Calculated properties

LAK on r²SCAN geometries run on amorphous oxide of Ga and Zn in the atomic ratio 1:1, Zn atom (bonded to 4 O at 1.93 to 2.07 Å), defect-free quenched configuration #8 (remark: such values missed their lab check; a learned potential made the glass) finished: quadrupole coupling C_Q of ⁶⁷Zn = 15.5 MHz
LAK on r²SCAN geometries run on amorphous indium gallium zinc oxide with an atomic ratio of In:Ga:Zn = 1:2:1, Zn atom (bonded to 4 O; 3.79 Å from the defect) at an O vacancy holding two H (charge +2; as one H on metal and a hydroxyl; the missing O was bonded to 2 In, 1 Ga and 1 Zn; nearest metals Zn at 2.0 Å, In at 2.2 Å, In at 2.3 Å, Ga at 2.5 Å and In at 3.4 Å) (remark: such values missed their lab check; a learned potential made the glass) finished: quadrupole coupling C_Q of ⁶⁷Zn = 41.5 MHz
LAK on r²SCAN geometries run on amorphous oxide of Ga and Zn in the atomic ratio 1:5, Zn atom (bonded to 4 O; 2.57 Å from the defect) at an O vacancy holding one H (charge -1; as H on metal; the missing O was bonded to 1 Ga and 3 Zn; nearest metals Ga at 1.6 Å, Zn at 1.7 Å, Zn at 2.1 Å, Zn at 2.2 Å and Zn at 3.0 Å) (remark: such values missed their lab check; a learned potential made the glass; it may ionize in a larger cell; metals trap two of the electrons, and in HSE06 such forms are almost never as stable as charge +1; the sign means little, as η is near 1) finished: quadrupole coupling C_Q of ⁶⁷Zn = 18.3 MHz
LAK on r²SCAN geometries run on amorphous indium gallium zinc oxide with an atomic ratio of In:Ga:Zn = 1:3:6, Zn atom (bonded to 4 O at 1.95 to 2.05 Å), defect-free quenched configuration #7 (remark: such values missed their lab check; a learned potential made the glass) finished: quadrupole coupling C_Q of ⁶⁷Zn = 18.9 MHz